* n-decane (C10H22), at 1.5 GPa: mBJ mean electron mass 1.01 m_e
* pyrite-type GeN2: PBEsol+D3(BJ) mean electron mass 0.50 m_e
* GaAl4B3N8 [P3m1]: r2SCAN+D3(BJ) mean electron mass 0.88 m_e
* anticotunnite Li2O, at 12 GPa: LAK mean electron mass 1.04 m_e
* lithium niobite (LiNbO2), -1.2% uniaxial strain along [11-20]: DFT-PBEsol mean electron mass 1.45 m_e
* Al3NO7 [R3m]: rSCAN (remark: doubtful) mean electron mass 7.22 m_e
* Pb4H6Cl10Si4 [P-1], -3.6% uniaxial strain along [100]: GLLB-SC mean electron mass 1.08 m_e
* Sr4CaSnS6 [C2/m]: DFT (LDA) (remark: doubtful) mean electron mass 0.43 m_e
* Sc6InGaAl4N12 [Cm]: DFT-PBEsol (remark: doubtful: two programs disagree under PBEsol) mean electron mass 1.16 m_e
* InSeI [P3m1], on the lattice of InSeBr: WC mean electron mass 0.34 m_e
* N [C2/m], at 1 GPa: rev-vdW-DF2 mean electron mass 1.73 m_e
* SrO2 [I4/mmm], at 9 GPa: DFT-PBEsol mean electron mass 0.56 m_e
* Cd3Zn5S6Te2 [P3m1]: DFT-HSE06 mean electron mass 0.17 m_e
* AgTlMnTe2 [F222]: DFT-r2SCAN (remark: doubtful) mean electron mass 0.35 m_e
* PbZnTe2 [I-42d]: r2SCAN+rVV10 mean electron mass 0.42 m_e
* C18H16N2S4 [P-1]: r2SCAN+D3(BJ) mean electron mass 1.04 m_e
* Al3In2P2Sb3 [Cm], on the lattice of Al3In2As2Sb3: DFT-PBEsol mean electron mass 0.06 m_e
* C31H19N3 [Cc], at 4.5 GPa: DFT (LDA) mean electron mass 3.63 m_e
* AsOF [Cc], at 4 GPa: HSE06+D3 mean electron mass 0.74 m_e
* BaHSeI [P63mc], on the lattice of BaHSI: DFT-PBEsol mean electron mass 0.73 m_e
* Ba2HfSe4 [P21/m]: DFT-PBEsol mean electron mass 0.63 m_e
* Be2Cd3SSe4 [I-4m2], +1.5% biaxial strain in the (001) plane: OFR2 mean electron mass 0.14 m_e
* Mg2SnO4 [P-3m1]: DFT-PBEsol mean electron mass 0.31 m_e
* hexagonal GeO2, +0.75% uniaxial strain along [1-100]: DFT-PBEsol mean electron mass 0.40 m_e